Simulation summary

crystal; symmetry; system; functional; remark; result; measured
Cs2NaCaF6; Fm-3m; at 6 GPa; PBEsol; -; density of states within about 0.2 eV of the Fermi energy 1.758 states/eV per atom; -
GaFe7; I4/mmm, no. 139; ε_biax = -1.5% in the (110) plane; r2SCAN; -; volume 11.8 Å³ per atom; -
Hg2Cd2PbSe5; I-4m2, no. 119; -; r2SCAN; -; reciprocal of the direction-averaged inverse hole effective mass 0.221 m_0; -
GeSi4C5; Imm2; -; PBEsol; without LO-TO splitting; highest phonon wavenumber at q = 0 (without LO–TO splitting) 878 cm^-1; -
Cu2SrSiSSe3; P1, no. 1; -; r2SCAN; -; theoretical VBM–CBM gap 1.45 eV; -
beta-lithium aluminide; Fd-3m, no. 227; ε_biax = +2.25% in the (110) plane; r2SCAN; -; "dimensionless electron–phonon coupling λ_el-ph 0.252; electronic mean free path at T = 300 K 13.26 nm"; -
Ga3In3NPSb4; Pmm2, no. 25; -; LDA; doubtful: it includes the strain energy of another functional's geometry; alloy formation enthalpy from the Pmm2 parent compounds In6NPSb4 and Ga6NPSb4 31.14 meV/atom; -
L12 PtPd3; Pm-3m; -; HSE12s; -; volume 14.9 Å³ per atom; -
BiAuS2; R-3m, no. 166; ε_biax = -1.5% in the (0001) plane; PET-OMat-S (machine-learned potential); -; volume 29.1 Å³ per atom; -
GaK2F5; P4/mmm, no. 123; -; PBEsol; -; average electron effective mass 0.60 m_0; -
PdY3Ba; Pm-3m, no. 221; -; PBEsol; doubtful; density of states within about 0.2 eV of the Fermi energy 1.435 states/eV per atom; -
L12 TiIr3; Pm-3m; -; r2SCAN; -; "unit-cell parameter a 3.857 Å; theoretical density 18.07 g/cm³; mean nearest-neighbour (NN) spacing 2.727 Å; average distance d_avg from Ti to the 12 nearest atoms 2.728 Å"; a = 3.85 Å (AuCu3 type)
ordered Ge0.5Si0.5C; P-4m2, no. 115; ε_biax = +3% in the (001) plane; r2SCAN; -; "unit-cell parameter a 3.251 Å; lattice parameter c 4.366 Å; theoretical density 4.488 g/cm³; mean nearest-neighbour (NN) spacing 1.941 Å; shortest Ge–neighbor distance in the first coordination shell 1.995 Å; longest Ge–X distance (X = first-shell neighbor) 1.995 Å"; -
VMgO3; Cmcm, no. 63; -; PBEsol; -; Debye temperature derived from elastic moduli 477.9 K; -
HfRhPdCu; Pmmm; -; PBEsol; -; "theoretical density 12.88 g/cm³; mean nearest-neighbour (NN) spacing 2.664 Å; unit-cell parameter a 3.634 Å; b lattice parameter 3.898 Å; lattice parameter c 4.109 Å; mean bond length between the Hf site and its 12 nearest neighbours 2.746 Å"; -
SnPtCuSc; F-43m, no. 216; -; LDA; -; volume 16.3 Å³ per atom; -
MnPd5; P-62m; -; HSE06; not the ground state; magnetization M 0.99 Bohr magnetons per atom; -
NaLaOSe; P4/nmm, no. 129; -; DD-RSH-CAM; -; theoretical VBM–CBM gap 4.33 eV; -
BaGeF6 (barium hexafluorogermanate); R-3, no. 148; -; r2SCAN; -; average electron effective mass 0.61 m_0; -
AlAgLaSi2; I4mm, no. 107; -; PET-OMat-S (machine-learned potential); -; lowest optical phonon frequency at Γ (imaginary shown as negative) 77.59 cm^-1; -
NaCl-type sodium hydride; -; -; MS2; -; theoretical VBM–CBM gap 4.28 eV; -
In5NP4; R3m, no. 160; -3% [0001] uniaxial strain; PBEsol; -; "strain energy 7.599 meV/atom; stress along the uniaxial loading direction (positive for tension) -3.420 GPa"; -
RhAsS; P213; -; PBEsol; -; volume 15.9 Å³ per atom; -
ScVO2Cl2; Pmm2; -; HSE12; -; largest on-site spin moment 1.679 μ_B; -
NbTaLi2O4; P-3m1, no. 164; superlattice, 2/2 stacking; r2SCAN; -; volume 9.5 Å³ per atom; -
CaNi2GaSi; I4mm; -; r2SCAN; -; enthalpy of formation -0.55 eV per atom; -
TlNa2KBr3Cl; Pm, no. 6; -; HSE06+BSE; -; "ground-state direct-exciton binding energy 0.767 eV; energy of the first bright exciton 3.827 eV; n(589 nm) with excitonic effects 2.074"; -
RhMoV2; P4/mmm, no. 123; -; MS-B86bl; doubtful: it includes the strain energy of another functional's geometry; enthalpy of formation -0.28 eV per atom; -
Ga2AlP2As; P3m1; -; PBEsol+D3(BJ); -; "elastic stiffness constant C13 46.28 GPa; elastic stiffness constant C33 167.5 GPa; elastic stiffness constant C44 40.56 GPa; ν_VRH 0.273; estimated Vickers hardness (empirical correlation) 6.995 GPa; isotropic aggregate V_P 6.066 km/s"; -
Al4SiO8; C2/m, no. 12; -; PBEsol; -; static dielectric constant 8.8; -
TaPO5; P4/nmm, no. 129; at 20 gigapascals; PBEsol; -; "lowest optical phonon frequency at Γ (imaginary shown as negative) -162.4 cm^-1; mean clamped-ion dielectric constant 4.190; static refractive index n(0) averaged over directions 2.047; birefringence (n_e − n_o) 0.108"; -
Ca2CdP2; P3m1; -; r2SCAN; -; "lowest optical phonon frequency at Γ (imaginary shown as negative) 112.1 cm^-1; average lattice thermal conductivity at 300 K 2.176 W/m·K; κ_ph ∥ c at 300 K 2.058 W/m·K; average lattice thermal conductivity of the isotopically pure crystal at 300 K 2.193 W/m·K"; -